First-principles data

When a Ge atom (bonded to 3 Si at 2.40 to 2.47 Å; 2.1 Å from the defect's centre; 2.0 Å into the Si0.5Ge0.5 from the interface) at a Si vacancy (charge -1; spin moment 1 μB; 0.7 Å into the Si0.5Ge0.5 from the interface) in a stack of pseudomorphic Si0.5Ge0.5/Si(001) is calculated with HSE06 ΔSCF (remark: atoms' shifts narrowly missed their lab check; one small model of the interface; the mean of any spin-split line; includes a move of the unpaired electrons, which photoemission may not show), the ΔEB(Ge 2p) relative to the same atom in the defect-free system is -0.84 eV.
When Ge on Si's site next to Te on Si's site in diamond cubic Si [Fd-3m] (charge 0, atom: Ge with 3 Si at 2.36 to 2.37 Å and 1 Te at 2.76 Å, part of the defect) is calculated with r2SCAN ΔSCF (remark: such values missed their lab check; one k-point can split like atoms by about 0.3 eV; less sure, as charge may have moved towards the hole), the Ge 2p BE shift referenced to the germanium-on-silicon defect with charge 0 is -0.06 eV and the Ge 2p XPS shift due to final-state effects (referenced to germanium substituting for silicon in the 0 charge state) is -0.49 eV.
We ran r2SCAN ΔSCF on Pt on Ge's site in diamond-cubic Ge [Fd-3m] (at the measured lattice, charge 0, atom: Ge with 1 Pt at 2.38 Å and 3 Ge at 2.43 to 2.44 Å, 2.4 Å from the defect) (remark: such values missed their lab check; the ground state's spin is unsure; one k-point can split like atoms by about 0.3 eV) and found that its Ge 2p core-level shift relative to the perfect crystal is -0.63 eV, its initial-state contribution to the Ge 2p core-level shift relative to the perfect crystal is -0.58 eV and its final-state term of the Ge 2p CLS (referenced to the defect-free bulk) is -0.05 eV.
We ran PBEsol ΔSCF on r2SCAN geometries on the B_Si-Ge_Si complex in 4H-carborundum (4H polytype, charge -1, on the Si site with 4 C at 1.89 to 1.90 Å, atom: Ge with 4 C at 1.96 to 1.98 Å, part of the defect) (remark: such values missed their lab check) and found that its Ge 2p BE shift referenced to the germanium-on-silicon defect with charge 0 is -0.49 eV.
We ran PBEsol ΔSCF on r2SCAN geometries on Ge on Zr's site next to Hf on Zr's site in monoclinic ZrO2 [P21/c] (charge 0, atom: Ge with 6 O at 1.86 to 2.19 Å, part of the defect) (remark: such values missed their lab check) and found that its Ge 2p BE shift referenced to the germanium-on-zirconium defect with charge 0 is 0.01 eV.
When the Ga_Ge-V_O complex in tetragonal germanium(IV) oxide (charge -1, atom: Ge with 5 O at 1.91 to 1.95 Å, 1.8 Å from the defect) is calculated with r2SCAN ΔSCF (remark: such values missed their lab check), the Ge 2p core-level shift relative to the perfect crystal is -1.08 eV, the initial-state contribution to the Ge 2p core-level shift relative to the perfect crystal is -0.49 eV and the final-state term of the Ge 2p CLS (referenced to the defect-free bulk) is -0.59 eV.